First-principles data

| Compound | System | Theory | Remark | C_Q (e²qQ/h) of ¹⁷O [MHz] | Quadrupole asymmetry parameter η |
|---|---|---|---|---|---|
| amorphous Ga2O3 | O atom (neighbours Ga at 1.87 Å (which has 4 O), Ga at 1.89 Å (4 O), Ga at 1.90 Å (5 O); 2.65 Å from the defect) at an O vacancy (charge 0; the missing O was bonded to 3 Ga; nearest metals Ga at 1.5 Å, Ga at 1.6 Å, Ga at 2.5 Å, Ga at 3.3 Å and Ga at 3.3 Å) | LAK on r²SCAN geometries | such values missed their lab check; a learned potential made the glass | 5.80 | 0.72 |